Calculated properties

[r2SCAN] W-Mo compound W2Mo in P-3m1, trigonal: magnetic moment = 0.00 μB/atom
[r2SCAN+rVV10] potassium lithium manganese telluride (KLiMnTe2) in I-4m2, tetragonal: magnetic moment = 0.00 μB/atom
[r2SCAN] yttrium copper magnesium sulfide (YCuMgS3) in Cmcm, orthorhombic: magnetic moment = 0.00 μB/atom
[r2SCAN+rVV10] Ba2GeSe4 in P21/m: magnetic moment = 0.00 μB/atom
[LDA] Ba2CaTi3O9 in Pmm2: magnetic moment = 0.00 μB/atom
[r2SCAN] half-Heusler HfRuSb: magnetic moment = 0.00 μB/atom
[r2SCAN] strontium ruthenium zinc hydride (SrRuZnH6) in F-43m, cubic: magnetic moment = 0.00 μB/atom
[r2SCAN+D4] HgAl2S4 in I-4: magnetic moment = 0.00 μB/atom
[r2SCAN] AsPO4 in Cc, monoclinic: magnetic moment = 0.00 μB/atom
[r2SCAN] strontium iridium hydride (SrIrH7) in P2_12_12_1, orthorhombic: magnetic moment = 0.00 μB/atom
[HSE06] lithium nickel oxide (LiNiO2) in P2_1/c, monoclinic: magnetic moment = 0.00 μB/atom
[r2SCAN] Cs2NaSb in P63/mmc: magnetic moment = 0.00 μB/atom
[r2SCAN] yttrium rhodium boride (Y2RhB6) in Pmma, orthorhombic: magnetic moment = 0.00 μB/atom
[r2SCAN] lanthanum beryllium oxide (La2Be2O5) in C2/c, monoclinic: magnetic moment = 0.00 μB/atom
[r2SCAN] HgInGaTe4 in I-4: magnetic moment = 0.00 μB/atom
[r2SCAN] claudetite II (As2O3) in P21/c: magnetic moment = 0.00 μB/atom
[rev-vdW-DF2] Sr3Sn2GeTe6 in Pm, monoclinic: magnetic moment = 0.00 μB/atom
[r2SCAN+rVV10] VSeS3 in P-1: magnetic moment = 0.00 μB/atom
[HSE06] Sr2NbO3N in Immm, orthorhombic: magnetic moment = 0.00 μB/atom
[r2SCAN] YMn2PN in Cmcm, orthorhombic: magnetic moment = 0.00 μB/atom
[r2SCAN+D4] paraelectric SbSI in Pnma, orthorhombic: magnetic moment = 0.00 μB/atom
[r2SCAN+rVV10] sodium cadmium fluoride (NaCdF3) in R3c, rhombohedral: magnetic moment = 0.00 μB/atom
[HSE06] copper zinc arsenide (CuZnAs) in F-43m, cubic: magnetic moment = 0.00 μB/atom
[r2SCAN] Ba-In-Sn compound BaIn4Sn in P6/mmm, hexagonal: magnetic moment = 0.00 μB/atom
[r2SCAN+rVV10] Li3GeS3 in R-3: magnetic moment = 0.00 μB/atom
[r2SCAN+rVV10] BaSeS2 in P-42_1m, tetragonal: magnetic moment = 0.00 μB/atom
[r2SCAN+rVV10] chromium sulfide (Cr2S3) in R-3c, rhombohedral: magnetic moment = 1.20 μB/atom
[PBE] silver yttrium bismuth sulfide (Ag2YBiS4) in P3m1, trigonal: magnetic moment = 0.00 μB/atom
[r2SCAN+rVV10] Re2C in P63/mmc: magnetic moment = 0.00 μB/atom
[r2SCAN] LiIn2 in I4/mmm: magnetic moment = 0.00 μB/atom
[PBEsol] Mg2Hg2Al in P3: magnetic moment = 0.00 μB/atom
[r2SCAN] chalcopyrite CuGaSe2 in I-42d, tetragonal: magnetic moment = 0.00 μB/atom